First-principles data

- CH3C(CH)OH adsorbed on Al/Ru-terminated RuAl(110): rev-vdW-DF2 closest C(ads)–Ru(surf) contact 2.08 Å, closest C(ads)–Al(surf) contact 2.28 Å, closest O(ads)–Al(surf) contact 1.98 Å, longest C–H bond in the adsorbed species 1.11 Å, longest C–C bond in the adsorbed species 1.50 Å, C-O bond length of the adsorbed species 1.50 Å